Calculated properties

crystal, symmetry, functional, remark, magnetization M [μ_B/atom]
CaRuSb₂Te₆, Pmn2₁, DFT (r2SCAN), -, 0.00
La2TiAu4O2, Cmcm, DFT (r2SCAN), the magnetic order is undecided, 0.14
Mg₂AsN₃, Cmc2₁, DFT (r2SCAN), -, 0.00
Hf₂GeO₂, I4/mmm, DFT (r2SCAN), -, 0.06
Ba₄Bi₂Te, I4̄2d, DFT (r2SCAN), -, 0.00
MgNiGe₃As₄, C2/m, r2SCAN+rVV10, -, 0.00
Hf₃CdB₄, P3m1, DFT (r2SCAN), -, 0.00
Mg₃Co₄Ge₃, P4/nmm, DFT (r2SCAN), -, 0.22
ZnNiSb₂O₅, P2₁/c, r2SCAN+U+rVV10, the magnetic order is undecided, 0.11
BaMn3S4, P3121, hybrid DFT (HSE06), the magnetic order is undecided, 0.21
Ru₂O₃(SO₄), P1̄, r2SCAN+rVV10, -, 0.00
Si₂Bi₂Se, P2₁/m, r2SCAN+rVV10, -, 0.00
BiScSnO5, Cc, r2SCAN+rVV10, -, 0.00
pyrochlore cadmium niobate, -, DFT (r2SCAN), -, 0.00
LiTiO₂, I4₁/amd, DFT (r2SCAN), -, 0.00
NaBF4, P4/nmm, r2SCAN+rVV10, -, 0.00
ZrSnS4, P2/m, r2SCAN+rVV10, -, 0.00
CuFe₂HfC₂O₄F₁₂, C2/c, r2SCAN+rVV10, the magnetic order is undecided, 0.18
SrNb₂O₅, P4/mmm, DFT (r2SCAN), -, 0.00
Ag₂BiGeO₅, P2₁/c, r2SCAN+rVV10, -, 0.00
vanadium(IV) oxide, I4/m, r2SCAN+U, -, 0.00
ordered W₀.₂₅Mo₀.₇₅N₂, P6̄m2, DFT (r2SCAN), -, 0.00
elemental sulfur, P2₁/c, r2SCAN+D4, -, 0.00
InAl₂As₃, I4̄2d, r2SCAN+rVV10, -, 0.00
Cu₃Ir₄O₁₂, Im3̄, r2SCAN+U, the magnetic order is undecided, 0.43
AgAuCF₆, P1̄, r2SCAN+rVV10, -, 0.00
Al₂VBO₆, Pnma, r2SCAN+U, -, 0.00
fluorite-type magnesium difluoride, Fm3̄m, DFT (r2SCAN), -, 0.00
SrCaFeNbO₆, C2/c, r2SCANh, -, 0.00
SrCuCrF6, P-1, r2SCAN+U, the magnetic order is undecided, 0.33
NiCoMoS₄, I4̄2d, r2SCAN+rVV10, the magnetic order is undecided, 0.06
LiZnCo₄Mo₂N₈, P4̄2m, DFT (r2SCAN), -, 0.00